Computed values

orthorhombic Ag3Er2CsTe5 (Cmcm) by r2SCAN+rVV10 → formation energy -1.02 eV per atom